| Crystal | Space group | Case | Theory | Remark | Result |
|---|---|---|---|---|---|
| bismuth-doped SiGe (F-43m) with a dopant concentration of 3.7×10²⁰ atoms/cm³ (1.56% of the silicon replaced) | - | ordered alloy, periodic array of neutral dopants, at the undoped r2SCAN lattice, no spin-orbit coupling | LAK on r2SCAN geometries | not checked against measurements | calculated band gap Eg of the undoped host 1.111 eV |
| α-cristobalite SiO2(101) with 4.9 F per nm² | - | ligand transfer F* + Zn(CH3)2 → CH3* + ZnF(CH3), which hands CH3 to a top Si atom (originally bonded to 3 O and 1 F), 1.63 nm² cell | HSE06-D3(BJ)//r2SCAN+rVV10 | r2SCAN+rVV10 missed its lab check on barriers | E(TS) − E(adsorbed state) 1.27 eV; transition-state energy vs. reactants at infinite separation 0.89 eV; activation energy of the reverse reaction, measured from the adsorbed products 1.17 eV; overall activation barrier including product desorption (maximum energy increase from any state to a subsequent one) 1.27 eV |
| Mo(CH3C(CH2)(CH3)N)((CH3)3CN) adsorbed on Si-terminated Mo3Si(110) | - | - | rev-vdW-DF2 | - | nearest-neighbour N_ads–Mo_surf distance 2.18 angstrom; C–H bond distance in the adsorbate 1.15 angstrom; maximum C-C bond length within the adsorbate 1.56 angstrom; longest Mo–N bond in the adsorbed species 2.15 angstrom; longest C–N bond in the adsorbed species 1.51 angstrom |
| NiSi(010) (Pnma, b < a and b < c) with 3.5 Br atoms per nm² adsorbed on the clean surface | - | removal of one surface atom as NiBr2(g), 1.13 nm² cell | RPBE//r2SCAN+rVV10 | not checked against measurements; a rebuilt layer, which a real surface needn't reach; an upper bound; the starting surface has a lower form | lowest removal energy found among the sites, with any ligands supplied by the surface 3.42 eV |
| cubic In2O3 | - | Ti on the In site next to an In monovacancy, charge -1, spin 1/2, on the In site with 6 O at a mean 2.18 Å and the In site with 6 O at a mean 2.19 Å, about C1 symmetry, nucleus: In with 6 O at 2.11 to 2.23 Å, 2.23 Å from the atom with the most spin | DFT-HSE06 | this charge is never the stable one; the isotropic part lacks core polarization | smallest-magnitude principal value of the ¹¹⁵In hyperfine tensor -142 MHz; intermediate-magnitude principal value of the ¹¹⁵In hyperfine tensor -143 MHz; ¹¹⁵In HFC tensor principal value of greatest magnitude -143 MHz |
| pristine (-111) facet of m-HfO2 | - | N atom (in C2H6N; bonded to 2 C, and to Hf of the surface) of the adsorbed product of the step Hf(NMe2)4 → Hf(NMe2)3* + NMe2*, coverage 0.76 per nm² | PBEsol ΔSCF on r2SCAN+rVV10 geometries | its lab check passed, but had no case like this; the product may have lower forms | N 1s core ionization energy (relative to the vacuum level of the surface with no adsorbate, calibrated using one experimental peak) 402.30 eV |
| the gas-phase dissociative electron attachment e⁻ + MoO2F2 → MoOF2⁻ + O | - | - | PBE0-D3(BJ)//ωB97X-D3(BJ) | not checked against measurements | thermochemical reaction threshold ΔE(0 K) 4.60 eV |
| orthorhombic TiPtSi | Pnma, No. 62 | r2SCAN structure, axes b < a < c | DFT-PBEsol | - | ballistic conductance per unit area across the (111) plane 0.0970 ×10¹⁵ S/m² |
| aqueous cleavage of the Si-H bond of Si(SiH3)(NH2)(OH)-H (a cluster model of silicon with nitrogen) by HF | - | 3 further explicit waters, etchant at 1 mol/L, associative path | PBE0-D3(BJ)/SMD//B3LYP-D4 | this method missed its lab check; probably overstates the barrier, as another protonated group would leave first | Gibbs energy of activation at 25 °C taken as the largest increase from the reactants or any preceding minimum on or off the reaction path 90.2 kJ mol⁻¹; log10 of the per-bond transition state theory rate in s⁻¹ at 25 °C in 1 M etchant -3.0 |
| gaseous triisopropoxooxovanadium (VO(OiPr)3) | - | O atom (bonded to C and V; one of 3 alike), isolated molecule | r2SCAN ΔSCF on r2SCAN+rVV10 geometries | its lab check passed, but lacked some of these elements | O 1s core-electron binding energy (CEBE) relative to vacuum after calibration to a single measured line 536.82 eV; XPS chemical shift of O 1s vs. O bonded to 2 H in H2O(g) -3.08 eV; initial-state contribution to the O 1s core-level shift relative to O bonded to 2 H in gas-phase H2O -0.09 eV; screening term in ΔEB(O 1s) relative to O bound to 2 H in H2O(g) -2.99 eV |
| amorphous 2:1:1 indium-gallium-zinc oxide | - | O atom (neighbours Ga at 1.82 Å (which has 4 O), Zn at 1.88 Å (4 O), Zn at 2.01 Å (4 O), Ga at 2.22 Å (5 O); 3.53 Å from the defect) at an O vacancy (charge +2; the missing O was bonded to 2 In and 2 Zn; nearest metals Zn at 1.8 Å, Zn at 2.1 Å, In at 2.3 Å, In at 2.7 Å and Ga at 3.3 Å) | HSE06 ΔSCF on r2SCAN geometries | not checked against measurements; a learned potential made the glass; includes a lasting rearrangement of the glass; without the cell's charged background, about 0.2 eV higher per unit of positive charge | O 1s binding energy relative to the average for oxygen in the defect-free film 0.34 eV |
| hexagonal GaN | - | As on the N site, charge +1, 1 unpaired electron, no free-carrier scattering, averaged over directions | PBEsol (partly with r2SCAN force constants) + T-matrix and Boltzmann transport | the same calculation in r2SCAN missed its lab check on dopants that give free carriers; the defect's scattering is probably a little low; leaves out scattering by the defect's spin or reorientation; rough, as its electronic state depends on the k-points; sensitive to a small gap between the defect's levels | κL at 300 K with 1 × 10¹⁷ defects/cm³ 224 W/m·K; κL at 300 K with 1 × 10¹⁸ defects/cm³ 218 W/m·K; κph (T = 300 K, n_def = 1 × 10¹⁹ cm⁻³) 180 W/m·K; κ_latt(300 K) at a defect concentration of 1×10²⁰ cm⁻³ 89.2 W/m·K |
| gas-phase electron-impact dissociative ionization AsO(OH)2 + e⁻ → O⁺ + As(OH)2 + 2e⁻ | - | - | ωB97M-V//ωB97X-D3(BJ) | not checked against measurements | thermochemical reaction threshold ΔE(0 K) 17.31 eV |
| H atom transfer from adsorbed AlH(CH3)2Br to the Al-terminated Al3Ta(110) surface, leaving Al(CH3)2Br* | - | - | harmonic transition-state theory on RPBE//rev-vdW-DF2 | - | log10 k_fwd (s⁻¹) at 200 °C 4.6; log10 k_fwd (s⁻¹) at 300 °C 5.8; log10 k_fwd (s⁻¹) at 400 °C 6.7; log10 of the reverse rate constant in s⁻¹ at 300 °C, per site at unit coverages 8.9 |
| F_O in the Ti3AlC(001)–m-HfO2(001)–Ti3AlC(001) capacitor stack | - | 2.7 Å from the electrode's outer plane at interface 1, at a site bonded to 2 Hf + 1 Ti, 7.5×10¹³ per cm² | DFT-PBEsol | one site in one model; the defect moves or rebonds away from this site; the oxide holds a little charge at the Fermi level; only its sign was checked against measurements | ΔSBH for electrons (positive = increase in effective work function) 0.06 eV |
| clean NiAl(110) surface | - | surface Al atom (bonded to 6 Ni and 4 Al, and to O and C of the adsorbate; 0.1 Å above the adsorbate-free surface's top heavy atom) beside reacted Cr(CO)6 (split into C5CrO5 (on Al and Ni) and CO (on Ni)), coverage 1.08 per nm² | r2SCAN+rVV10 | other products may be lower | length of the shortest aluminum–nickel bond 2.46 angstrom; longest Al-Ni bond distance 2.80 angstrom; smallest bond length d(Al–Al) 2.86 angstrom; maximum bond distance r_max(Al–Al) 2.99 angstrom; aluminum–oxygen bond distance to the adsorbate 1.83 angstrom; aluminum–carbon bond distance to the adsorbate 2.09 angstrom |
| aqueous conversion of [VOF(H2O)4]⁺ (distorted octahedral, doublet) to [VOF(H2O)3]⁺ (square pyramidal, doublet) | - | balanced by liquid water | r2SCAN-D4/SMD//B3LYP-D4 with no outer waters | not checked against measurements | standard Gibbs energy difference (products − reactants) at 25 °C 10.3 kJ mol⁻¹ |
| amorphous 1:1:2 indium-gallium-zinc oxide | - | O atom (neighbours Ga at 1.81 Å (which has 4 O), Ga at 1.86 Å (3 O), In at 2.25 Å (6 O); 2.69 Å from the defect) at an O vacancy (charge +1; the missing O was bonded to 1 In, 1 Ga and 2 Zn; nearest metals Ga at 1.7 Å, Zn at 2.2 Å, In at 2.4 Å, Zn at 2.9 Å and Ga at 3.2 Å) | HSE06 on r2SCAN geometries | a learned potential made the glass; this form is never the stable one in HSE06 | s-projected atomic spin population (PAW sphere) 0.006 electrons; on-site p spin magnetisation within the PAW radius 0.059 electrons |
| amorphous Al2O3 with 7.2 OH per nm² | - | reaction O-H* + SiMe2Cl2 → O-SiMe2Cl* + HCl (SiMe2Cl2 = dichlorodimethylsilane), 1.11 nm² cell | r2SCAN+rVV10 | not checked against measurements; one patch of a glass that a learned potential made; the slab has a lower form | reaction energy including product desorption, relative to the separated reactants -0.59 eV |
| PFO* → PO* + F* on Mo(110) | - | - | rev-vdW-DF2 | - | breaking P-F bond distance at the TS 1.93 angstrom; magnitude of the TS imaginary frequency with the slab atoms held fixed 65 cm^-1; net adsorbate charge at the transition state from Bader analysis -1.22 e; ΔE_ZPE‡ for the forward reaction -0.05 eV |
| gaseous SeH(NCO) | - | name: hydrido(isocyanato)selenium | binary-encounter-Bethe (BEB) theory on Hartree-Fock orbitals with an ωB97M-V threshold | not checked against measurements | maximum total electron-impact ionization cross section 8.14 Å²; electron energy at the peak of the ionisation cross section 78 eV |
| β-Si3N4(0001) with 6.0 NH2 and 6.0 NH per nm² | - | gain peak (mostly the bend of NH bonded to two Si; the 2nd highest in wavenumber of 3 such) in the infrared difference spectrum (after less before, reacting groups only, field normal to the surface, 20 cm-1 line width) of the step N-H* + SiH2I2 → N-SiH2I* + HI, 1.5 nm² cell | r2SCAN+rVV10 | not checked against measurements; the product may have lower forms | infrared intensity per cell of a single line as high as the gain peak 9.9 km/mol |
| interstitial H in a stack of orthorhombic Hf0.5Zr0.5O2 between TiN(111) electrodes with 5.6 more O per nm² | - | 5.6 Å from the electrode's outer plane at interface 1, in the orthorhombic Hf0.5Zr0.5O2, 6.3×10¹³ per cm² | DFT-r2SCAN | one site in one model; the oxide holds a little charge at the Fermi level | defect charge state with EF aligned to the electrode Fermi level -1 e |
| elementary reaction NH2* + O* → NH* + OH* on ε-TaN(10-11) with N termination | - | - | harmonic transition-state theory on optB88-vdW//rev-vdW-DF2 | the same calculation in rev-vdW-DF2 missed its lab check on barriers; the barrier may be too low, as DFT didn't follow the whole path; a much lower path may exist | log₁₀(k1/s⁻¹), forward step, per site with θ = 1 for each adsorbed reactant, T = 200 °C -1.6; log₁₀(k1/s⁻¹), forward step, per site with θ = 1 for each adsorbed reactant, T = 300 °C 0.9; log₁₀(k1/s⁻¹), forward step, per site with θ = 1 for each adsorbed reactant, T = 400 °C 2.7; log10 of the reverse rate constant in s⁻¹ at 300 °C, per site at unit coverages 4.6 |
| reaction AlH2(acac)* → AlH(acac)* + H* on Al/Ir-terminated IrAl(110) | - | acac: acetylacetonate | harmonic transition-state theory on optB88-vdW//rev-vdW-DF2 | the same calculation in rev-vdW-DF2 missed its lab check on barriers; a bond is so stretched that an adsorbate may be little more than its pieces | log10 k_fwd (s⁻¹) at 200 °C 11.5; log10 k_fwd (s⁻¹) at 300 °C 11.8; log10 k_fwd (s⁻¹) at 400 °C 12.0; log10 of the reverse rate constant in s⁻¹ at 300 °C, per site at unit coverages 9.7 |
| O-decorated Σ13 [001](510) symmetrical tilt boundary in fcc copper | - | interstitial, 3.07 solute atoms per nm² | r2SCAN + Landauer transport | this method missed its lab check on pure metals' clean boundaries; may not be converged | ΔRA relative to the clean boundary 0.405 fΩ m²; RA product 0.517 fΩ m²; mean electron reflectance 36.9 %; Landauer G/A 0.7131 ×10¹⁵ S/m² |
| splitting of a free PHBr2 molecule into neutral PHBr and Br fragments | - | - | PBE0-D3(BJ)//ωB97X-D3(BJ) | not checked against measurements | D_0 2.68 eV |
| zinc blende GeSi | - | Er on the Si site | DD-RSH-CAM | not converged with the cell's size; a charge may not be stable; this method missed its lab check on levels | zero-phonon line for electron capture in charge state 0 0.66 eV; relaxation energy for electron capture in charge state 0 0.31 eV; mean phonon energy ħω for electron capture at q = 0 16 meV; lower limit on the Huang–Rhys factor for electron capture by a center of charge 0 19.7; classical barrier for electron capture by multiphonon emission at a center of charge 0 0.10 eV; emission peak energy for radiative electron capture in charge state 0 0.35 eV |
| gas-phase dissociation HfCpF → HfF + Cp | - | - | r2SCAN-D4//ωB97X-D3(BJ) | not checked against measurements | D_0 4.38 eV |
| stepped 4H-SiC(0001) surface with bilayer steps, H-terminated except at the reaction site | - | reaction H(g) + CH3* → CH2* + H2(g) (abstraction by a radical) at a surface C atom at a step's edge, a neighbouring C bears H, 2.62 nm² cell | HSE06-D3(BJ)//r2SCAN+rVV10 | not checked against measurements | E_ads of the unreacted molecule (negative = bound) -0.01 eV; E_rxn (separated products vs. separated reactants) -0.32 eV; ΔE_rxn from the separated reactants to the adsorbed products, prior to desorption -0.36 eV; desorption energy of the gaseous product 0.05 eV |
| ZnF2(110) | - | reaction ZnI* + F* → Zn vacancy + ZnFI(g) at a top Zn atom (originally bonded to 5 F), 1.65 nm² cell | HSE06-D3(BJ)//r2SCAN+rVV10 | not checked against measurements | energy required for desorption of the etch product 3.17 eV |
| GaN(1-100)–Si3N4 interface structure | - | N atom (bonded to 1 Si at 1.80 Å and 3 Ga at 1.95 to 1.99 Å; 0.7 Å into the GaN from the interface) in a stack | PBEsol ΔSCF on HSE06 geometries | atoms' shifts narrowly missed their lab check; one small model of the interface | N 1s chemical shift from the average binding energy in the bulk-like region of the GaN 0.37 eV; initial-state N 1s binding-energy shift with respect to the average line position in the GaN interior 0.17 eV; final-state part of the N 1s CLS (vs. GaN interior mean) 0.20 eV |